First-principles data

At the hybrid DFT (HSE06) level, intermetallic PdPtNi2 (#123) (remark: without LO-TO splitting) shows a highest Γ-point phonon frequency of 238 1/cm. At the hybrid DFT (HSE06) level, Be2Zn3CdSe2Te4 (C2) (-1% uniaxial strain along [100]) (remark: without LO-TO splitting) shows a highest Γ-point phonon frequency of 468 1/cm. At the DFT (r2SCAN) level, Li2CdSnS4 (I-42m) (remark: without LO-TO splitting) shows a highest Γ-point phonon frequency of 373 1/cm. At the DFT-PBEsol level, magnesium vanadium indium nitride (MgV4InN2) (#187) (remark: without LO-TO splitting) shows a highest Γ-point phonon frequency of 636 1/cm. At the MACE-MPA-0 (machine-learned potential) level, Ga3B4P7 (#119) (remark: without LO-TO splitting) shows a highest Γ-point phonon frequency of 512 1/cm. At the SevenNet-0 (machine-learned potential) level, Ba2AlTaO6 (barium aluminum tantalate) (#123) (remark: without LO-TO splitting) shows a highest Γ-point phonon frequency of 666 1/cm. According to DFT-PBEsol, KScTe2 (R-3m) (remark: without LO-TO splitting) has a highest Γ-point phonon frequency of 238 1/cm. At the EAM (force field) level, intermetallic Co4CuAgAl2 (#65) (biaxially strained by +1.5% in the (001) plane) (remark: without LO-TO splitting) shows a highest Γ-point phonon frequency of 323 1/cm. According to DFT-PBEsol, K3AlGa2O6 (C2/m) (remark: without LO-TO splitting) has a highest Γ-point phonon frequency of 561 1/cm. At the DFT (r2SCAN) level, ordered CdS0.6Se0.4 (#119) (+1% uniaxial strain parallel to [001]) (remark: without LO-TO splitting) shows a highest Γ-point phonon frequency of 282 1/cm. According to DFT-PBEsol, CaMg2As2O8 (#147) (remark: without LO-TO splitting) has a highest Γ-point phonon frequency of 985 1/cm. At the DFT-PBEsol level, Zn2Hg2SeTe3 (#156) (remark: without LO-TO splitting) shows a highest Γ-point phonon frequency of 187 1/cm.